Simulation summary

Q: What does r2SCAN meta-GGA give for VMg2CaO4 (Cmmm) (remark: not the ground state)?
A: The theoretical band gap is 0.5 eV.

Q: What does r2SCAN+rVV10 give for CuRuLaB2 (I-4m2)?
A: The density of states within about 0.2 eV of the Fermi level is 0.428 states/eV per atom.

Task: estimate the PET-MAD-S 1.6 (machine-learned potential) result for PtMoHf2 (P4/mmm) (remark: without LO-TO splitting).
Answer: highest zone-center phonon 201 cm-1

Q: What does MACE-MPA-0 (machine-learned potential) give for GaTa2C MAX phase (+2.4% strain along [1-100], no Poisson relaxation)?
A: The lowest optical phonon at the zone centre (negative if imaginary) is 58.04 cm⁻¹.

Q: What does r2SCAN meta-GGA give for GeSb4STe6 (P-3m1)?
A: The electron effective mass is 0.12 m_e.

Task: estimate the GGA-PBEsol result for BeRb2Cs2As2 (R-3m).
Answer: volume 40 Å³/atom

Q: What does SCAN give for RuPt (P4/nmm)?
A: The volume is 14 Å³/atom.

Q: What does GFN1-xTB (tight binding) give for CSi3 (P-6m2) ((0001) biaxial strain, ε = +0.75%)?
A: The volume is 17 Å³/atom.